Task: estimate the DFT (r2SCAN) result for the (Y_Zr + Si_Zr) complex in monoclinic ZrO2 (charge -1, C1 symmetry, local vibrational mode: the highest of 3) (remark: its lab check passed, but had no case like this).
Answer: harmonic wavenumber 919 1/cm, harmonic frequency with the defect's ²⁸Si replaced by ³⁰Si 908 1/cm and harmonic frequency ω with an O atom 1.64 Å away from the defect's Si labeled as ¹⁸O instead of ¹⁶O 912 1/cm

Q: What does DFT (PBEsol) give for the band of the bend of OH bonded to Si (mixed with the Si-O stretch of OH bonded to Si; motion of the slab's own bonds; the 3rd highest in wavenumber of 3 such; one mode per cell) at the reacting site after the step Hf-O-H* + ZnEt2 → Hf-O-ZnEt* + C2H6 (earlier: HfCl4 binds at O-H and loses Cl as HCl, then H2O replaces the grafted group's Cl with OH, releasing HCl (three times)) on α-cristobalite SiO2(101) slab bearing 4.9 single silanols (≡Si-OH) per square nanometer of surface (in-plane cell area of 1.6 nm²) (remark: such values missed their lab check in r2SCAN+rVV10; another conformer than in r2SCAN+rVV10; the product may have lower forms)?
A: The harmonic wavenumber is 884 1/cm.

Q: What does HSE06 at r2SCAN's lattice give for the (V_O + N_O) complex in Cu2O (space group No. 224) (charge -1, Cs but nearly C3v symmetry, local vibrational mode: the 3rd highest of 3) (remark: its lab check passed, but had no case like this; the structure may be metastable in r2SCAN)?
A: The harmonic wavenumber is 703 1/cm.

Q: What does DFT (PBEsol) give for the band of the rock of CH2 bonded to two C (mixed with the twist of CH2 bonded to C and Ir; bend of CH bonded to two C and Ru; the higher in wavenumber of 2 such; one mode per cell) at the reacting site after the step Ru(EtCp)2 → C14H17Ru* + H* (Ru(EtCp)2 dissociates at a C-H bond of an ethyl's CH3) on Ir(111) + 1/4 ML O (fcc hollows, 2×2) (in-plane cell area of 1.0 nm²) (remark: such values missed their lab check in r2SCAN+rVV10; the product may have lower forms)?
A: The harmonic wavenumber is 816 1/cm.